Simulation summary

Pt_Ga in ordered Ga0.25Al0.75P (space group P-43m) (atomically ordered alloy) was studied in HSE06, where its zero-phonon line energy E_ZPL for capture of a hole by the defect with charge -1 equals 1.28 eV, its E_rel (h⁺ capture at q = -1) equals 0.26 eV, its average phonon energy for hole capture in charge state -1 equals 35 meV, its lower limit on the Huang–Rhys factor for hole capture by a center of charge -1 equals 7.5, its classical activation energy for non-radiative capture of a hole by the defect with charge -1 equals 0.99 eV and its luminescence band maximum for radiative capture of a hole by the defect with charge -1 equals 1.02 eV.
Mn-for-Ni substitution at the Si-terminated NiSi2(111) ∥ Ti-terminated TiN(111) CSL interface (substitutional on Ni (1.7 Å from the interface plane, one solute per 0.88 nm²), 7:12 commensurate cells, misorientation 10.9°, TiN strains -2.8% and -2.8%) was studied in r2SCAN (remark: not checked against measurements; an idealized interface, with no sites tried inside the TiN), where its ΔE_seg from a substitutional site in bulk NiSi2 (negative = attractive) equals 0.61 eV.
Within r2SCAN-D4/SMD//B3LYP-D4, the aqueous cleavage of the Si-H bond of Si(OH)3-H by acid hydrolysis with H3O⁺ (3 further explicit waters, etchant at 1 mol/L, associative path) (remark: this method missed its lab check; in ωB97M-V/SMD it lies below a neighboring minimum, so is no barrier from that side; a structure keeps a stray imaginary mode; probably too high, as the hydronium must stay beside the bond) is found to have a TS2 free energy referenced to the free reactants (H-transfer step, T = 25 °C) of 57.3 kJ mol⁻¹.
The band of the Si-O stretch of OH bonded to Si (mixed with the bend of OH bonded to Si; motion of the slab's own bonds; 5 modes per cell) at the reacting site before the step O-H* + SiH2I2 → O-SiH2I* + HI on (101)-oriented alpha-cristobalite SiO2 with 4.9 Q3 Si-OH surface sites per nm² (1.6 nm² surface cell) was studied in PBEsol (remark: not checked against measurements; rough, from few k-points), where its IR intensity per cell summed over both in-plane directions equals 610 km/mol.
The etch step F(g) → F (on the site's own Ge), with the surface's Ge-Ge parted (the first reaction of F• near the Ge-Ge back bond of (*Ge)(*GeF)GeF2; once the site has reacted with 1 F2) on F-terminated Ge(110) with one F per top-layer Ge atom (1.36 nm² supercell) was studied in rev-vdW-DF2//r2SCAN+rVV10 (remark: not checked against measurements), where its reaction energy from the separated reactants to the product equals -3.40 eV.
Within HSE06, an O vacancy with added N near the interface of amorphous HfO2 on amorphous Al2O3 (0.1 Å into the amorphous Al2O3 from interface 1) (remark: one site in one model; its depth differs with its charge) is found to have a net spin moment, q = +1 of 0.00 μ_B, a d(N–O), shortest bond of the N atom, q = +1 of 1.466 Å and a q_IAO(N), charge state +1 of -0.70 e.
Within r2SCAN, zincblende AlN with 8.33% Sb cation substitution (relaxed lattice parameters and positions (zero stress), one Al44Sb4N48 SQS, no configurational averaging) (remark: not checked against measurements) is found to have an energy difference from the wurtzite phase, E − E_wurtzite of 33.7 meV per formula unit.
Al-doped CdTe (F-43m, 9.0×10²⁰ cm⁻³, 6.25% of Cd sites substituted) (periodic impurity array (q = 0), undoped r2SCAN+rVV10 latt. params., w/o SOC) was studied in LAK on r2SCAN geometries (remark: the same calculation in HSE06 missed its lab check), where its theoretical electron-induced band gap change in the pristine host (jellium model, equal carrier density) equals -0.008 eV.
An In atom (bonded to 6 O; 3.59 Å from the defect) at interstitial H (charge -1; as H on metal; nearest metals In at 1.8 Å, Zn at 2.0 Å, Ga at 2.7 Å, In at 2.8 Å and Zn at 2.9 Å) in amorphous In-Ga-Zn-O (In:Ga:Zn = 3:1:2) was studied in r2SCAN (remark: not checked against measurements; a learned potential made the glass; usually not the lowest form at this charge; includes a lasting rearrangement of the glass; without the cell's charged background, about 0.2 eV higher per unit of positive charge; with the core hole its sign may differ), where its In 1s binding energy shift in the initial-state approximation, relative to the In mean in the pristine film equals -0.41 eV and its In 1s binding energy shift in the initial-state approximation, relative to the same atom without the defect equals -0.34 eV.
Within HSE06 on r2SCAN geometries, the recoil ejection of SiCl from the surface of Si(100)-(2×1), with one Cl on each dimer atom (kick 50° from the outward normal at a random open azimuth to the group SiCl as a whole, which has 3 Si-Si bonds to the surface and whose Si lies 1.94 Å below the highest atom, 1.18 nm² cell at 0 K) (remark: the same calculation in r2SCAN missed its lab check on differences between elements' cohesive energies) is found to have an energy to remove a neutral SiCl fragment to infinity without any relaxation of 6.27 eV.
A C atom (in C8H10O2Ru; bonded to 3 H and C; one of 2 alike) of the adsorbed product of the step Ru(dmbd)(CO)3 → Ru(dmbd)(CO)2* + CO* (dmbd = 2,3-dimethylbutadiene) on (2×2) phase of fcc-site O on Pt(111) at 1/4 ML coverage (adsorbed at an areal density of 0.94/nm²) was studied in RPBE ΔSCF on r2SCAN+rVV10 geometries (remark: not checked against measurements; the program warned about the relaxation's electronic state; the product may have lower forms), where its core-level C 1s binding-energy shift (relative to C bonded to 3 H and C in gaseous Ru(dmbd)(CO)3, after adding the adsorbate-free surface's work function) equals -0.75 eV.
Within DD-PBE0 on HSE06 geometries, the H_i-V_Al complex in θ-aluminium oxide (charge +1, spin 3/2, on the Al site with 4 O at a mean 1.77 Å, about Cs symmetry, nucleus: Al with 6 O at 1.85 to 2.01 Å, 1.91 Å from the atom with the most spin, mean of 2 alike) is found to have a ²⁷Al quadrupolar coupling constant of 3.48 MHz and a local spin population from Voronoi analysis of -0.006 electrons.
an isolated Mo adatom on C11b-phase MoSi2(110) with Mo/Si termination (ideal truncation of the bulk crystal) was studied in PBEsol (remark: the same calculation in r2SCAN missed its lab check on pure metals' adatoms; its lowest form is Mo on Si's site plus Si adatom; this ideal face wouldn't be stable in equilibrium; may not be converged with the cell's size), where its effective diffusion barrier along [-110], formation energy plus migration barrier, stoichiometric crystal at 300 °C equals 3.84 eV and its diffusion activation energy Q = E_f + Em across [-110], stoichiometric crystal at 300 °C equals 3.76 eV.
A Zn atom (bonded to 4 O; 2.52 Å from the defect) at an O vacancy holding two H (charge +2; as one H on metal and a hydroxyl; the missing O was bonded to 2 Ga and 2 Zn; nearest metals Zn at 1.5 Å, Ga at 1.9 Å, Zn at 2.2 Å, Ga at 2.3 Å and Ga at 3.3 Å) in amorphous In-Ga-Zn-O (In:Ga:Zn = 1:3:2) was studied in r2SCAN (remark: not checked against measurements; a learned potential made the glass; without the cell's charged background, about 0.2 eV higher per unit of positive charge; with the core hole its sign may differ), where its Zn 1s binding energy shift in the initial-state approximation, relative to the Zn mean in the pristine film equals 0.41 eV and its Zn 1s binding energy shift in the initial-state approximation, relative to the same atom without the defect equals 0.23 eV.
Within HSE06 on r2SCAN geometries, selenium on the arsenic sublattice at the As-core 30° Shockley partial dislocation in gallium(III) arsenide (space group F-43m) (Burgers vector 1/6⟨112⟩, line along ⟨110⟩, glide plane (111), core structure: glide set, with its core atoms paired along the line, one defect per 16.0 Å of line) (remark: not checked against measurements; includes the potential of a charged line, which depends on the cell) is found to have a Fermi level above the bulk VBM at which the defect at the core changes between charge states +1 and -1 of 0.37 eV.
Within HSE06 ΔSCF on r2SCAN+rVV10 geometries, an N atom (in C10H31N5Ta; bonded to 2 C and Ta; one of 4 alike) of reacted Ta(NMe2)5 (turned into C10H31N5Ta (with H from the slab, on O)) on hydroxylated monoclinic ZrO2(-111), with 4.5 bridging OH per nm² (coverage 0.75 per nm²) (remark: not checked against measurements; other products may be lower) is found to have a core-level N 1s binding-energy shift relative to N bonded to 2 C and Ta in gaseous Ta(NMe2)5, a mean over 5 such atoms of -0.37 eV.
atomic Pb on a single ZrS2 sheet (1T polytype, isolated adatom) was studied in HSE06//r2SCAN+rVV10 (remark: the same calculation in r2SCAN+rVV10 missed its lab check on barriers; the program warned about an electronic state; may depend on the cell and k-mesh), where its hopping diffusion barrier E_hop along the lowest-barrier direction equals 0.410 eV.
Within RPBE on r2SCAN geometries, Au on W's site in amorphous W36Si14N50 (mean over sites) (remark: not checked against measurements; a learned potential made the glass; some hops differ from the host atom's; only 1 site gave a value; sites were chosen for an easy hop of the host's atom) is found to have a ΔQ relative to W self-diffusion (ΔEm − Eb, vacancy mechanism, Eb > 0 for attraction) of -0.67 eV.
Within rev-vdW-DF2, the reaction ScCp2Cl* + Si* → ScCp2* + SiCl* on Sc/Si-terminated ScSi(010) (axes c < a < b) (remark: this method missed its lab check; no saddle, and the path may rise further) is found to have a barrier along the proposed path, relative to the separately adsorbed reactants of 2.49 eV.
Within r2SCAN+rVV10, Zn-Ti co-doped h-BN-like GaN (16.7% Zn, 16.7% Ti of cation sites), constrained to be planar (epitaxially strained to the (0001) plane of the wurtzite phase at +2% biaxial strain, single Ga32Zn8Ti8N48 SQS) is found to have a crystal volume per cation-sublattice site of 22.05 Å^3, an axial ratio c/a of 1.452 and a mean of the two in-plane normal stresses (positive in tension) of -9.3 GPa.
the reaction [In(OH)3–OSi(OH)3]⁻(aq) + H3PO4(aq) (In–O cleavage, In silicate cluster model) (3 additional explicit water molecules, 1 M etchant, pathway in which the metal first binds the incoming group) was studied in r2SCAN-D4/SMD//B3LYP-D4 (remark: this method missed its lab check; a structure keeps a stray imaginary mode; the metal has fewer neighbors than in many solids, so may react far more easily than its film; the metal may hold too few waters; ωB97M-V's barriers on metals are below measured ones; forms with a further bridge, which can be much lower, were left out), where its activation free energy at 25 °C (largest rise from the reactants or any earlier minimum) equals 38.0 kJ mol⁻¹.
Within LDA, Ruddlesden-Popper Sr4Ti3O10 with 2 Sr replaced by La and 2 Ti replaced by Sc per 2 formula units (lowest-energy ordering found, stress-free, space group P1, RP reference cell with a ≤ b) (remark: the same calculation in r2SCAN+rVV10 missed its lab check; the Ruddlesden-Popper cell can't hold tilts that may lower it) is found to have a soft-mode frequency along the a axis of 110 cm-1, a b-axis soft-mode frequency of 110 cm-1, a soft TO mode frequency for E ∥ c of 197 cm-1, an a-axis soft-mode contribution normalized to the a-axis ionic dielectric constant of 0.12, a proportion of the ionic dielectric response along b arising from the soft phonon of 0.11 and a fractional soft-mode contribution to ε_ion along c of 0.17.
Within optB88-vdW//rev-vdW-DF2, the reaction Rh(CH2CHCH2)(CH2CHCH)* → Rh(CH2CHCH2)* + CH2CHCH* on Al/Rh-terminated RhAl(110) precovered with 3.0 I per nm² (1.01 nm² cell) (remark: the same calculation in rev-vdW-DF2 missed its lab check on clean surfaces' barriers; the barrier may be too high, as the path starts above the reactants' lowest state; the saddle has no imaginary mode on a rigid slab; the barrier may be too low, as DFT didn't follow the whole path) is found to have a barrier height from the adsorbed reactant to the transition state of 1.43 eV and an ETS − E(separately adsorbed products) of 1.24 eV.
The S_N-Ca_Al complex in w-aluminium nitride (global-minimum configuration found for each charge state) was studied in HSE06 (remark: not checked against measurements), where its change in defect formation energy at -1.5% volumetric strain under hydrostatic deformation, charge state +1, Fermi level at the VBM equals 474 meV, its change in defect formation energy at +1.5% volumetric strain under hydrostatic deformation, charge state +1, Fermi level at the VBM equals -463 meV, its E_form(ε_biax = -2%) − E_form(ε_biax = 0), (001) plane, q = +1, EF = EV equals 906 meV, its E_form(ε_biax = +2%) − E_form(ε_biax = 0), (001) plane, q = +1, EF = EV equals -888 meV, its strain-induced shift in formation energy for the lowest-energy defect orientation, uniaxial stress along [100], -1% strain, q = +1, EF = E_VBM equals 145 meV and its strain-induced shift in formation energy for the lowest-energy defect orientation, uniaxial stress along [100], +1% strain, q = +1, EF = E_VBM equals -165 meV.